Computed values

r2SCAN predicts that ordered Cd0.2Zn0.8S0.4Te0.6 (space group R3m) (-0.8% biaxial strain in the (10-10) plane) has an E_strain of 1.033 meV atom⁻¹ and an average in-plane normal stress (+ tensile, − compressive) of -0.799 GPa.
LDA predicts that MgCdO2 (space group R-3m) (+2% biaxial strain in the (0001) plane) has an E_strain of 7.868 meV atom⁻¹ and an average in-plane normal stress (+ tensile, − compressive) of 5.672 GPa.
LDA predicts that CaIn2SnO6 (space group R3) (+1.5% biaxial strain in the (10-10) plane) has an E_strain of 3.981 meV atom⁻¹ and an average in-plane normal stress (+ tensile, − compressive) of 3.276 GPa.
MEAM (force field) predicts that B19 VPt (+4.5% uniaxial strain along [001], other dimensions held) has an E_strain of 29.05 meV atom⁻¹ and a uniaxial tensile stress (negative in compression) of 12.43 GPa.
HSE06 gives Au2CuSn (space group R3m) (-1.5% biaxial strain in the (10-10) plane) (remark: doubtful) an E_strain of 0.726 meV atom⁻¹.
PBEsol gives Mg2CdZnO4 (space group I-42m) (+1.6% biaxial strain in the (001) plane) an E_strain of 1.450 meV atom⁻¹ and an average in-plane normal stress (+ tensile, − compressive) of 1.101 GPa.
PET-OMat-S (machine-learned potential) gives Ta2NbCN2 (space group Pm) (+1.5% shear strain between [100] and [010]) an E_strain of 1.240 meV atom⁻¹ and a shear component of the stress tensor of 2.254 GPa.
r2SCAN predicts that ordered Mg0.25Zn0.75S (space group P-43m) (-4.5% biaxial strain in the (001) plane) has an E_strain of 24.34 meV atom⁻¹ and an average in-plane normal stress (+ tensile, − compressive) of -4.398 GPa.
r2SCAN gives MgSc2Pd3 (space group P4/mmm) (+2.4% uniaxial strain along [110]) an E_strain of 4.122 meV atom⁻¹ and a uniaxial tensile stress (negative in compression) of 3.031 GPa.
vdW-DF2 predicts that ordered BeHgS0.5Te1.5 (space group Pmm2) (-2% biaxial strain in the (001) plane) has an E_strain of 4.312 meV atom⁻¹ and an average in-plane normal stress (+ tensile, − compressive) of -1.207 GPa.
SevenNet-l3i5 (machine-learned potential) gives Au3Ag2 (space group C2/m) (-1.2% biaxial strain in the (001) plane) an E_strain of 1.331 meV atom⁻¹ and an average in-plane normal stress (+ tensile, − compressive) of -0.996 GPa.
MACE-MPA-0+D3(BJ) (machine-learned potential) gives ScAuO2 (space group R-3m) (+3% biaxial strain in the (0001) plane) an E_strain of 13.34 meV atom⁻¹ and an average in-plane normal stress (+ tensile, − compressive) of 5.001 GPa.
r2SCAN gives BaMg2O3 (space group Immm) (-0.75% biaxial strain in the (010) plane) an E_strain of 1.127 meV atom⁻¹ and an average in-plane normal stress (+ tensile, − compressive) of -1.619 GPa.
rVV10 predicts that GeSb4Se7 (space group P-3m1) (+4.5% shear strain between [1-100] and [0001]) has an E_strain of 5.221 meV atom⁻¹ and a shear component of the stress tensor of 1.377 GPa.
SevenNet-l3i5 (machine-learned potential) predicts that anti-CdI2-type dititanium monoxide (+2% uniaxial strain along [1-100]) has an E_strain of 4.074 meV atom⁻¹ and a uniaxial tensile stress (negative in compression) of 5.324 GPa.
r2SCAN+SOC gives InSnF5 (space group Immm) (-1.5% biaxial strain in the (001) plane) an E_strain of 3.159 meV atom⁻¹ and an average in-plane normal stress (+ tensile, − compressive) of -1.720 GPa.